Calculated properties

clean α-Al2O3(0001) slab, Al atom (bonded to 3 C, and to 3 O of the surface) of intact adsorbed AlMe3, coverage 0.73 per nm²; r2SCAN ΔSCF on r2SCAN+rVV10 geometries (remark: its lab check passed, but had no case like this; at best metastable, as a reacted form is lower); XPS chemical shift of Al 2p3/2 from the substrate component: 1.19 eV; initial-state part of BE(Al 2p3/2) − BE(substrate Al 2p3/2): 1.32 eV; screening component of the substrate-referenced aluminum 2p3/2 binding-energy shift: -0.13 eV
F-covered AlN(0001) (3 F per 4 topmost Al), surface Al atom (bonded to 3 N, and to Cl of the adsorbate; 1.7 Å below the adsorbate-free surface's top heavy atom) beside reacted HCl (split into Cl (on Al) and H (on F)), coverage 1.00 per nm²; PBEsol ΔSCF on r2SCAN+rVV10 geometries (remark: its lab check passed, but had no case like this; the slab has an unscreened polarization field; the slab's own field lowers the top's lines by roughly 0.55 eV against the substrate's; other products may be lower); XPS chemical shift of Al 2p3/2 from the substrate component: 0.17 eV
bare RuAl(110), Al atom (in C2H6Al; bonded to 2 C, and to 2 Ru of the surface) of reacted AlHMe2 (split into C2H6Al (on Ru) and H (on Ru)), coverage 1.00 per nm²; RPBE ΔSCF on r2SCAN+rVV10 geometries (remark: not checked against measurements; other products may be lower); core-level Al 2p3/2 binding-energy shift (relative to Al bonded to H and 2 C in gaseous AlHMe2, after adding the adsorbate-free surface's work function): -2.49 eV
α-cristobalite SiO2(101) surface with 4.9 single silanol groups per nm², Al atom (in CH3AlCl; bonded to C and Cl, and to 2 O of the surface) of the adsorbed product of the step O-H* + AlMe2Cl → O-AlMeCl* + CH4, coverage 0.61 per nm²; r2SCAN ΔSCF on r2SCAN+rVV10 geometries (remark: not checked against measurements; the product may have lower forms); Al 2p3/2 XPS chemical shift vs. gas-phase Al(CH3)2Cl (its Al bonded to 2 C and Cl): -0.42 eV; initial-state part of the Al 2p3/2 shift (relative to Al bonded to 2 C and Cl in gaseous AlMe2Cl): 0.25 eV; final-state (screening) part of the Al 2p3/2 shift (relative to Al bonded to 2 C and Cl in gaseous AlMe2Cl): -0.67 eV